With one-shot HSE06 on r²SCAN+rVV10 orbitals and geometries, we obtain for a free-standing (001) film of 6 cation layers cut from polar orthorhombic (Pca21) Hf0.5Zr0.5O2 (polar axis c, Hf and Zr in alternate planes, 1×2 cell, with 2 × (OH⁻ added on the positive face and H⁺ added on the negative face), doped with 2 N for O and 1 O vacancy per 53 Å² cell, dopants in the outermost cation layer at the polarization's negative face) (remark: not checked against measurements; includes a lasting rearrangement of the host) a nitrogen incorporation energy with uptake of NH₃ and release of H₂O of 1.780 eV per N. With r²SCAN on r²SCAN+rVV10 geometries, we obtain for a free-standing ZrO₂ slab (parent phase: polar orthorhombic Pca21, orientation: (001), cation layers: 6) (polar axis c, 1×2 cell, with 2 × (OH⁻ added on the positive face and H⁺ added on the negative face), doped with 2 N for O and 1 O vacancy per 53 Å² cell, dopants in the outermost cation layer at the polarization's positive face) (remark: not checked against measurements; includes a lasting rearrangement of the host) a nitrogen incorporation energy with uptake of NH₃ and release of H₂O of 2.091 eV per N. With r²SCAN+rVV10, we obtain for a T-phase (P42/nmc) HfO₂ (101) film with 6 layers of metal ions and vacuum on both sides (indexed on a 3.6 × 3.6 × 5.2 Å cell, bare, doped with 1 N for O and 1 F for O per 45 Å² cell, dopants in the middle layers) (remark: not checked against measurements; the doped film is only metastable) a solution energy (taking up HF and NH3 and giving off H2O) of 2.043 eV per N and an abs. change in face-to-face E_vac offset (doped vs. undoped) of 0.10 eV.